## RuCoSi2 (P21), (100) face, 4.6 Å thick layer
optB88-vdW results
electronic DOS in a window of about ±0.2 eV centered on the Fermi energy: 0.932 states/eV per atom
maximum local spin moment: 0.000 μ_B

## L12 Fe3Pd
PBE results
electronic DOS in a window of about ±0.2 eV centered on the Fermi energy: 1.143 states/eV per atom
Fermi velocity averaged over the Fermi surface: 3.028 10⁵ m/s
electron spin polarization in an energy window around EF: -72.80 %
maximum local spin moment: 2.734 μ_B

## HfZrN (Pmn21)
r²SCAN results
electronic DOS in a window of about ±0.2 eV centered on the Fermi energy: 0.407 states/eV per atom

## PtAgCuZn (Pmm2), (110) face, 4.5 Å thick layer
r²SCAN results
electronic DOS in a window of about ±0.2 eV centered on the Fermi energy: 0.350 states/eV per atom

## ThCu2 (P6/mmm)
LDA results
electronic DOS in a window of about ±0.2 eV centered on the Fermi energy: 0.747 states/eV per atom
Fermi velocity averaged over the Fermi surface: 4.016 10⁵ m/s

## VCl3 (R-3), sheet, 1 layer
PBE+D3(BJ) results
electronic DOS in a window of about ±0.2 eV centered on the Fermi energy: 0.980 states/eV per atom
electron spin polarization in an energy window around EF: 100 %
maximum local spin moment: 1.849 μ_B

## 2H-NbS2 (P63/mmc)
PBE+D3(BJ) results
electronic DOS in a window of about ±0.2 eV centered on the Fermi energy: 0.865 states/eV per atom

## FeNi2 (I4/mmm), (110) face, 7.1 Å thick layer
PBE results
electronic DOS in a window of about ±0.2 eV centered on the Fermi energy: 1.096 states/eV per atom
maximum local spin moment: 3.006 μ_B

## ZrTiSe4 (P2/m)
PBE results
electronic DOS in a window of about ±0.2 eV centered on the Fermi energy: 0.213 states/eV per atom

## NbSnS4 (P2/m), sheet, 1 layer
PBE+D3(BJ) results
electronic DOS in a window of about ±0.2 eV centered on the Fermi energy: 0.452 states/eV per atom

## platinum
PBEsol results
electronic DOS in a window of about ±0.2 eV centered on the Fermi energy: 1.767 states/eV per atom
Fermi velocity averaged over the Fermi surface: 4.371 10⁵ m/s

## LaB5P (P4mm)
revPBE results
electronic DOS in a window of about ±0.2 eV centered on the Fermi energy: 0.275 states/eV per atom

## Ge3C (R3m), (11-20) face, 5.4 Å thick layer
PBEsol results
electronic DOS in a window of about ±0.2 eV centered on the Fermi energy: 0.435 states/eV per atom

## hcp cobalt metal (P63/mmc), (0001) face, 11.9 Å thick layer
LDA results
electronic DOS in a window of about ±0.2 eV centered on the Fermi energy: 0.932 states/eV per atom
electron spin polarization in an energy window around EF: -62.65 %
maximum local spin moment: 1.646 μ_B

## alpha-Bi2Pd, (010) face, 6.5 Å thick layer
r²SCAN results
electronic DOS in a window of about ±0.2 eV centered on the Fermi energy: 0.478 states/eV per atom

## Heusler Ni2MnSn, (110) face, 8.4 Å thick layer
PBEsol results
electronic DOS in a window of about ±0.2 eV centered on the Fermi energy: 0.637 states/eV per atom
electron spin polarization in an energy window around EF: -28.91 %
maximum local spin moment: 3.682 μ_B